DFT results

## In<sub>7</sub>Ni<sub>4</sub>Ca<sub>3</sub> (space group C2/m)
DFT (r2SCAN) results
E<sub>f</sub>: -0.33 eV/atom

## Ti6Ni7Al16 (space group Fm-3m)
DFT (r2SCAN) results
E<sub>f</sub>: -0.60 eV/atom

## Cu<sub>8</sub>Fe<sub>2</sub>O<sub>21</sub>P<sub>4</sub> (space group C2/m)
r2SCAN+U results
E<sub>f</sub>: -1.64 eV/atom

## In<sub>2</sub>PdRh<sub>2</sub>Sc<sub>5</sub> (space group P4/mbm)
DFT (r2SCAN) results
E<sub>f</sub>: -0.74 eV/atom

## PuNpRa<sub>2</sub>O<sub>6</sub> (space group Fm-3m)
DFT (r2SCAN) results
E<sub>f</sub>: -3.32 eV/atom

## MnRh2Zn (space group P4/mmm)
DFT (r2SCAN) results
E<sub>f</sub>: -0.46 eV/atom

## Zn<sub>2</sub>AuY<sub>6</sub> (space group Immm)
DFT (r2SCAN) results
E<sub>f</sub>: -0.35 eV/atom

## C6H22Cl4N2Sn (space group P-1)
r2SCAN+rVV10 results
E<sub>f</sub>: -0.40 eV/atom

## Np<sub>2</sub>CeRb<sub>2</sub>S<sub>6</sub> (space group C2/m)
r2SCAN+rVV10 results
E<sub>f</sub>: -1.97 eV/atom

## Y2Cu2Si (space group C2/c)
DFT (r2SCAN) results
E<sub>f</sub>: -0.45 eV/atom

## Ga<sub>2</sub>Eu<sub>3</sub> (space group C2/c)
DFT (r2SCAN) results
E<sub>f</sub>: -0.48 eV/atom

## V<sub>2</sub>BaO<sub>5</sub> (space group Pmmn)
r2SCAN+U results
E<sub>f</sub>: -2.78 eV/atom

## PaCu<sub>3</sub>Cs<sub>2</sub>Cl<sub>12</sub> (space group R-3m)
r2SCAN+U+rVV10 results
E<sub>f</sub>: -1.52 eV/atom

## La<sub>3</sub>Te<sub>2</sub>S (space group P-3m1)
r2SCAN+rVV10 results
E<sub>f</sub>: -2.03 eV/atom

## NpCuI<sub>6</sub> (space group C2/m)
r2SCAN+U+rVV10 results
E<sub>f</sub>: -0.72 eV/atom

## Er<sub>2</sub>LaNa<sub>3</sub>Te<sub>6</sub> (space group C2/m)
r2SCAN+rVV10 results
E<sub>f</sub>: -1.58 eV/atom

## MnSr<sub>3</sub>As<sub>3</sub> (space group Pnma)
r2SCAN+rVV10 results
E<sub>f</sub>: -1.16 eV/atom

## InAu<sub>3</sub>La (space group Cmcm)
DFT (r2SCAN) results
E<sub>f</sub>: -0.65 eV/atom

## La3Y13O24 (space group P1)
DFT (r2SCAN) results
E<sub>f</sub>: -3.82 eV/atom

## Rb<sub>2</sub>CsGeF<sub>7</sub> (space group P4/mbm)
DFT (r2SCAN) results
E<sub>f</sub>: -2.99 eV/atom

## TiSr<sub>4</sub>N<sub>4</sub> (space group P-1)
DFT (r2SCAN) results
E<sub>f</sub>: -1.15 eV/atom

## ZnPd<sub>2</sub>Zr<sub>3</sub> (space group P4mm)
DFT (r2SCAN) results
E<sub>f</sub>: -0.51 eV/atom

## CaSr<sub>2</sub>S<sub>3</sub> (space group P-3m1)
r2SCAN+rVV10 results
E<sub>f</sub>: -2.48 eV/atom

## Ga<sub>5</sub>Zn<sub>2</sub>Sr<sub>5</sub> (space group C2/m)
DFT (r2SCAN) results
E<sub>f</sub>: -0.35 eV/atom

## TmSeF (space group Pnma)
DFT (r2SCAN) results
E<sub>f</sub>: -3.24 eV/atom

## Mn<sub>13</sub>Si<sub>2</sub> (space group P-1)
DFT (r2SCAN) results
E<sub>f</sub>: -0.07 eV/atom

## AuRh<sub>2</sub>La<sub>2</sub> (space group Cmmm)
DFT (r2SCAN) results
E<sub>f</sub>: -0.80 eV/atom

## CaZnAl3 (space group I4mm)
DFT (r2SCAN) results
E<sub>f</sub>: -0.31 eV/atom

## ZnRuMg (space group Imma)
DFT (r2SCAN) results
E<sub>f</sub>: -0.13 eV/atom

## Np<sub>3</sub>Cs<sub>4</sub>Si<sub>4</sub>O<sub>17</sub> (space group C2/m)
DFT (r2SCAN) results
E<sub>f</sub>: -3.02 eV/atom

## AlCu<sub>3</sub>Ca<sub>2</sub> (space group P6<sub>3</sub>/mmc)
DFT (r2SCAN) results
E<sub>f</sub>: -0.18 eV/atom

## Y17Al12 (space group I-43m)
DFT (r2SCAN) results
E<sub>f</sub>: -0.31 eV/atom